Calculations on P on Si's site next to a vacancy of Zr in ZrSiO4 in I41/amd (charge -3, C2v symmetry) with r2SCAN yield an average P–O bond length over 2 bonds to the defect P of 1.498 Å and a total spin magnetic moment of 0 μB.
Calculations on the P_Si–V_O center in low quartz (silica) (charge state -1, C1 symmetry) with PBEsol at r²SCAN's lattice yield an average P–O bond length over 2 bonds to the defect P of 1.677 Å.